crystal & space group & case & method & remark & overall reaction energy per atom removed [eV] \\
\hline
solid SnF$_4$ & I4/mmm & etch reaction SnF4(s) + 3 Hhfac(g) → SnF(hfac)3(g) + 3 HF(g) & HSE06-D3(BJ)//r2SCAN+rVV10 & only r2SCAN+rVV10 has a lab check's verdict & 1.42 \\
bare MgO(100) & - & reaction Mg* + 2 Hhfac(g) → Mg vacancy holding 2 H + Mg(hfac)2(g) at a top Mg atom (originally bonded to 5 O), 1.41 nm² cell & HSE06-D3(BJ)//r2SCAN+rVV10 & r2SCAN+rVV10 missed its lab check on which materials etch & -0.10 \\